Computed values

* CaO6Pb2Zr (F-43m): LDA calculated band gap 2.62 eV